First-principles data

GaMgYZn₂ in I-4m2 by HSE06 → mean density of states in a window of roughly ±0.2 eV centred on EF 0.409 states/eV per atom
Na2AlInH8 in Amm2 by r²SCAN → volume per atom 14.1 Å3/atom